{"compound": "HfCuTlS3", "space_group": "#63", "system": "temperature: 900, carriers: electrons, doping: 19", "method": "DFT-r2SCAN", "n-type power factor anisotropy at 900 K (AMSET, best-axis peak over worst-axis value at the same doping)": 76.1, "peak n-type ZT at 900 K with an assumed lattice thermal conductivity": 0.79, "electron DP constant [eV]": 1.5, "high-frequency dielectric constant used as input to AMSET": 8.7, "static relative permittivity supplied to AMSET": 34.9, "polar phonon effective energy ħω_eff [meV]": 23}